Q: What does r2SCAN meta-GGA give for neutral V_Hf in Hf5Te4 (space group No. 87) (8h site at (0.31, 0.37, 0), Hf-rich conditions)?
A: The energy of formation with atoms fixed at their unrelaxed positions is 1.22 eV.